thermal ALD of TiSi2 on Si-terminated C49-TiSi2(021) (axes a < c < b) from TiCpCl3, then SiH3CH3, doses: 10 Pa for 2 s then 100 Pa for 10 s, with 5 s purges | a mean-field microkinetic model on rev-vdW-DF2 (worse than guessing on published processes) (remark: this model missed its lab check; the model has no sink for the precursor's carbon, so any that stays limits growth; no growth of TiSi2, with solid SiC favoured; that may be false, as this functional puts deposition too far uphill) | net growth per cycle of silicon at a deposition temperature of 100 °C 0.00 atoms/nm² | net growth per cycle of titanium at a deposition temperature of 100 °C 0.00 atoms/nm² | net growth per cycle of silicon at a deposition temperature of 200 °C 0.00 atoms/nm² | net growth per cycle of titanium at a deposition temperature of 200 °C 0.00 atoms/nm² | net growth per cycle of silicon at a deposition temperature of 300 °C 0.00 atoms/nm² | net growth per cycle of titanium at a deposition temperature of 300 °C 0.00 atoms/nm²
NH₂/NH₃-terminated GaN(0001) (3:1, one ligand on every top Ga) after NH₂-to-Br exchange at 5.7 sites/nm², periodic surface cell, 1.05 nm² in area | HSE06//r2SCAN+rVV10 (remark: a rebuilt layer, which a real surface needn't reach; the polar slab has an unscreened field) | E_VBM − E_vac for the upper half of the slab -7.33 eV | E_CBM − E_vac for the slab's top half -3.36 eV